Formula & Space group & Case & Functional & Remark & Multivalley density of states effective mass (300 K) [m_0] & Band-edge effective density of states at room temperature [×10¹⁹ per cm³] & Modelled thermoelectric power at 1 × 10¹⁸ carriers/cm³ and 300 K [μV/K] & Modelled peak thermoelectric power factor at room temperature [μW/(cm K²)] & ε$_{∞}$ & Static relative permittivity \\
\hline
β-Ga$_{2}$O$_{3}$ & - & conduction electrons & PBEsol on HSE06 bands & The power factor isn't converged with the carriers' mesh of wavevectors & 0.27 & 0.36 & -280 & 4.4 & 3.60 & 11.4 \\
monoclinic HfO2 & P21/c & holes & PBEsol on HSE06 bands with spin–orbit coupling & At their thermal speed the carriers would travel less than 0.5 nm between collisions, so transport in bands, which the calculation assumes, doesn't hold & 3.6 & 17 & 610 & 3.6 & 4.20 & 18.9 \\